compound  symmetry  system  method  softest optical mode frequency at q = 0 (negative if unstable) [cm-1]
Mg2CuAlSe4  I-42m  -1.5% biaxial strain in the (100) plane  HSE  65.04
tetragonal Rb4OBrI  I4mm, No. 107  -  SevenNet-0 (machine-learned potential)  29.54